Calculated properties

At the r2SCAN on r2SCAN+rVV10 geometries level, a surface Ni atom (bonded to 6 Al and 4 Ni, and to O of the adsorbate; 0.2 Å below the adsorbate-free surface's top heavy atom) beside intact adsorbed OH on clean (110)-oriented NiAl surface (adsorbed at an areal density of 1.08/nm²) shows a Bader charge of Ni (ground state) of -1.35 e and a Bader charge of Ni (with the core hole, counting its charge) of -0.64 e.